amorphous ternary oxide containing indium and gallium in a mole ratio of 1 to 5, In atom (with a share of the trapped electrons; neighbours O at 2.18, 2.19, 2.19, 2.21 and 2.53 Å; nearest metal In at 2.86 Å; 3.7 Å from the defect) at interstitial H (charge -1; as a hydroxyl; nearest metals Ga at 2.5 Å, Ga at 2.6 Å, Ga at 2.8 Å, Ga at 3.0 Å and Ga at 3.2 Å); r2SCAN (remark: such values missed their lab check, which had only other elements; a learned potential made the glass; metals trap two of the electrons, and in HSE06 such forms are almost never as stable as charge +1; includes a lasting rearrangement of the glass); quadrupole coupling C_Q of ¹¹⁵In 185 MHz; field-gradient asymmetry η 0.53
amorphous In-Ga-Zn oxide (In:Ga:Zn = 3:1:2), O atom (bonded to 2 In and 1 Ga; 3.11 Å from the defect) at an O vacancy with one H 3.6 Å away (charge -1; as H on metal; the missing O was bonded to 3 In and 1 Ga; the metals nearest to the vacant site are Zn at 1.5 Å, Ga at 1.6 Å, In at 2.5 Å, Zn at 2.8 Å and Zn at 3.5 Å); LAK on r2SCAN geometries (remark: such values missed their lab check; a learned potential made the glass; it may ionize in a larger cell; metals trap two of the electrons, and in HSE06 such forms are almost never as stable as charge +1); quadrupole coupling C_Q of ¹⁷O 4.24 MHz
a-InGaZnO (In:Ga:Zn = 1:1:4), O atom (bonded to 4 Zn; 2.65 Å from the defect) at interstitial H (charge -1; as H on metal; nearest metals Zn at 1.9 Å, In at 1.9 Å, Zn at 2.2 Å, Zn at 2.5 Å and Zn at 3.2 Å); r2SCAN (remark: such values missed their lab check; a learned potential made the glass; usually not the lowest form at this charge; includes a lasting rearrangement of the glass); quadrupole coupling C_Q of ¹⁷O 1.54 MHz; field-gradient asymmetry η 0.45
additional Ti atom in carbon-doped oxide (SiCOH) with one methyl per Si atom, mean over cells' lowest sites; DD-PBE0 on r2SCAN geometries (remark: not checked against measurements; the glass is a bond-switching model); transition level above valence band (+2/+1) 5.04 eV
cubic Y2O3 (Ia-3), Al on Y's site next to interstitial H, charge +1, on the Y site with 6 O at 2.25 to 2.33 Å, atom: Y with 6 O at 2.22 to 2.46 Å, 4.0 Å from the defect; r2SCAN; Bader charge of Y (ground state) 2.21 e; change in the Bader charge of Y (from the perfect crystal) 0.01 e
step Ru(acac)3* → Ru(acac)2* + acac* on the (10-15) face of ruthenium precovered by 5.9 CO adsorbates per nm², 1.69 nm² cell, acac: acetylacetonate; harmonic transition-state theory on optB88-vdW//rev-vdW-DF2 (remark: the same calculation in rev-vdW-DF2 missed its lab check on clean surfaces' barriers; may be too fast, as any rise to the separated fragments isn't counted); log10 of the forward rate constant in s⁻¹ (200 °C) 11.1; log10 of the forward rate constant in s⁻¹ (300 °C) 11.5; log10 of the forward rate constant in s⁻¹ (400 °C) 11.8
gas-phase protolysis Mo(CH2CHCH2)Cp(CO)2 + (CH3)2NNH2 → Mo(CH3N(CH3)NH)Cp(CO)2 + CH3CHCH2; r2SCAN-D4//ωB97X-D3(BJ) (remark: the same calculation in ωB97M-V missed its lab check on activation energies); activation enthalpy at 298 K (from separated reactants, singlet path) 90.1 kJ/mol
amorphous ternary oxide containing gallium and zinc in a mole ratio of 1 to 1, O atom (bonded to 2 Ga and 1 Zn; 2.78 Å from the defect) at interstitial H (charge +1; as a hydroxyl; nearest metals Zn at 2.2 Å, Zn at 2.5 Å, Ga at 2.7 Å, Zn at 2.7 Å and Ga at 2.8 Å); r2SCAN (remark: such values missed their lab check; a learned potential made the glass; includes a lasting rearrangement of the glass); quadrupole coupling C_Q of ¹⁷O 6.34 MHz; field-gradient asymmetry η 0.27